First-principles data

Calculations on ZrSiC₂ [#160] with PBEsol yield a cell length a of 3.287 Å, a lattice parameter c of 16.89 Å, a D_calc of 4.521 g/cc, an average nearest-neighbor distance ⟨d_NN⟩ of 1.971 Å, a minimum first-shell coordination distance d_min of Zr of 2.112 Å and a longest Zr–X distance (X = first-shell neighbor) of 2.242 Å.